Calculated properties

When thermal ALD of Rh on Rh(111) from Rh(C2H4)2Cp, then chd (doses: 10 Pa for 2 s then 100 Pa for 10 s, with 5 s purges, chd: 1,3-cyclohexadiene) is calculated with a mean-field microkinetic model on r²SCAN+rVV10//rev-vdW-DF2 (worse than guessing on published processes) (remark: this model missed its lab check; the model has no sink for the precursor's carbon, so any that stays limits growth; the slab's lower magnetic state isn't used; no growth of Rh, with solid C favoured; that may be false, as this functional puts deposition too far uphill), the net growth per cycle of rhodium at a deposition temperature of 300 °C is 0.020 atoms/nm² and the net growth per cycle of rhodium at a deposition temperature of 400 °C is 0.0077 atoms/nm².